Ni-doped Σ3 (111)[1-10] coherent twin grain boundary of fcc Al, substituting for Al, 1.21 solute atoms per nm² by r²SCAN (remark: the solute's site lies off the boundary plane) -> minimum Ni–Al separation 2.75 Å, increase in normal expansion over the pure, solute-free grain boundary -0.02 Å